Calculated properties

## Er₂O₂S (#164)
PBEsol results
unit cell dimension a: 3.733 angstrom
c-axis lattice parameter: 6.487 angstrom
density ρ: 8.454 g/cm3
average nearest-neighbor distance ⟨d_NN⟩: 2.346 angstrom
measured: a = 3.76, c = 6.552 Å (La2O3 type), density = 8.16 g/cm³ (X-ray)

## CuGaCl₄ (#82), +1% biaxial strain parallel to (001)
PBEsol results
static dielectric constant ε_0: 5.0

## Mn₂B₂Si (#65)
PBEsol results
lowest optical phonon frequency at Γ (imaginary shown as negative): 184.5 cm-1

## SrAg₂GeS₄ (#23)
PBEsol results
computed lowest direct band-gap energy E_dir: 0.408 eV